Formula, Space group, System, Method, Remark, Result
Zn3BeSe4, "P-43m, cubic", -, HSE06 hybrid DFT, -, volume 22 Å³ per atom
Sc3AlO, "Pm-3m, cubic", -, GGA-PBEsol, -, logarithmic mean energy of the phonons that couple 25.8 meV; product of λ and the phonons' mean square energy 309 meV²
Ca8Ga8O19, "Cm, monoclinic", -, Boltzmann equation in r²SCAN, -, "share of the lattice thermal conductivity that is tunnelling between modes at 300 K by the Boltzmann equation in r2SCAN 39.73 %; ratio of the best direction's lattice thermal conductivity to the worst's at 300 K by the Boltzmann equation in r2SCAN 1.17; lattice thermal conductivity in its worst direction at 300 K by the Boltzmann equation in r2SCAN 2.13 W/(m K); mean width of the phonons, as a share of their frequency, at 300 K by the Boltzmann equation in r2SCAN 5.13 %; mean lattice thermal conductivity in r2SCAN at 300 K 2.34 W/(m K)"
TiP-type zirconium monophosphide(10-11) surface, -, -, r2SCAN meta-GGA, -, surface energy 1.6 J/m²
Ta3Te2, I4/mmm, -, r²SCAN+rVV10, -, density 11.86 g/cm³; energy above competing phases 16 meV/atom; cohesive energy 6.29 eV/atom; states at Fermi level 0.45 per eV per atom
Sc2OsPb, P4/mmm, -, r2SCAN meta-GGA, -, ratio of the second-greatest to the greatest of the three principal plasma energies 1; share of sunlight that a flat surface absorbs 43 %; transmittance of daylight through a film 10 nm thick 21 %; plasmonic quality −ε1/ε2 at 633 nm 0.00; reflectance at 633 nm 53 %; contrast of the reflectance between polarisations at 633 nm 5 points
Cu2HgSnTe3Se, "Cm, monoclinic", -, HSEsol, -, calculated least direct gap 0.36 eV; calculated band gap with spin-orbit coupling 0.18 eV; density 6.76 g/cm³; energy above competing phases 9 meV/atom
K2NaTiOF5, "I4, tetragonal", -, "at 0 K, r²SCAN", -, largest clamped Pockels coefficient r 2.64 pm/V; largest clamped n³r over the permittivity along the field 1.33 pm/V; clamped n³r in the best direction 9.4 pm/V
AgInSeS, "I2_12_12_1, orthorhombic", -, r²SCAN+rVV10, without LO-TO splitting, top optical phonon 314 cm⁻¹
Sr2Ti3O8, C2/m, "gap: HSE06, wavelength: 589, thickness: 500", r2SCAN meta-GGA, -, calculated Kane energy of the transition across the least direct gap 0.00 eV
rutile germanium dioxide, "P4_2/mnm, tetragonal", -, "r²SCAN, averaged at 300 K, over all directions", -, mean hole mass 1.39 mₑ
KInCr2O8, "R-3, rhombohedral", -, r2SCAN meta-GGA, -, density 3.73 g/cm³; energy above competing phases -42 meV/atom; cohesive energy 4.67 eV/atom